Simulation summary

Hf6GaSb2(10-10) (P-62m, No. 189) (19.4 Å thick film) was studied in optB86b-vdW (remark: doubtful: it includes the strain energy of another functional's geometry), where its surface energy equals 1.86 J/m2.
Within r2SCAN+rVV10, Co2ZnAl3 (P4/mmm, No. 123) is found to have a calculated band gap of 0.00 eV.
The (111) surface of Pd (Fm-3m) (17.9 Å film) was studied in r2SCAN+rVV10 (remark: doubtful: it includes the strain energy of another functional's geometry), where its surface energy equals 1.85 J/m2. Measurements on Pd (fcc, Fm-3m) find a mean surface energy of 2.1 J/m².
Within r²SCAN, Si_{Ga} in Ir2ZnGa (Fm-3m, No. 225) (1/8 substitution) is found to have a density of states within about 0.4 eV of the Fermi level of 0.244 states/eV per atom.
fergusonite gadolinium niobate(010) (16.5 Å thick film) was studied in HSE06, where its electron affinity equals 3.23 eV.
Co_{Fe} in CuFeI4 (C2, No. 5) (1/6 substitution) was studied in GGA-PBEsol, where its net spin moment of the cell equals 1 μB and its largest spin moment on one atom equals 3.435 μB.
Si_{O} (next to 1 Ti) in BaTiO3 (barium titanium oxide) (Pm, No. 6) (1/18 substitution) was studied in r2SCANh (remark: doubtful: the cell isn't fully relaxed), where its calculated widest gap near the Fermi level equals 1.542 eV and its calculated gap between filled and empty levels equals 1.225 eV. As measured, BaTiO3 (P4mm) has a band gap of 3.3 eV (n-type).
The (100) surface of W2Mo8Cr (C2/m) (22.9 Å film) was studied in BEEF-vdW, where its density of states within about 0.2 eV of the Fermi level equals 0.739 states/eV per atom.